First-principles data

## tetragonal ZnCdTe2 [I-42d, no. 122]
PET-OMat-S (machine-learned potential) results
formation enthalpy: -0.47 eV/atom

## hexagonal Au3Ag3La2Ca [P-62m, no. 189]
DFT-HSE06 results
formation enthalpy: -0.53 eV/atom

## La2NiGa6 [Fm-3m]
SevenNet-0 (machine-learned potential) results
formation enthalpy: -0.61 eV/atom

## orthorhombic Pt3NiGe2 [Pmc21, no. 26]
DFT-HSE06 results
formation enthalpy: -0.46 eV/atom

## SrAgP [P63/mmc]
DFT-PBEsol results
formation enthalpy: -0.80 eV/atom

## trigonal Al8LaMg3 [P3m1, no. 156]
optB88-vdW results
remark: doubtful: it includes the strain energy of another functional's geometry
formation enthalpy: -0.16 eV/atom

## orthorhombic AlHf2Si2 [Immm, no. 71]
DFT-HSE06 results
remark: doubtful: it includes the strain energy of another functional's geometry
formation enthalpy: -0.69 eV/atom

## monoclinic In3Co3Ni4 [P2/m, no. 10]
DFT-HSE06 results
formation enthalpy: -0.03 eV/atom

## orthorhombic Au2SrSiSe4 [I222, no. 23]
DFT-r2SCAN results
formation enthalpy: -0.80 eV/atom

## monoclinic AlGa2P3 [C2, no. 5]
DFT-PBEsol results
formation enthalpy: -0.46 eV/atom

## monoclinic La2SeS3 [Pc, no. 7]
DFT-PBEsol results
formation enthalpy: -1.91 eV/atom

## monoclinic Ru3CuAg4Co4 [Cm, no. 8]
MACE-MPA-0 (machine-learned potential) results
formation enthalpy: 0.48 eV/atom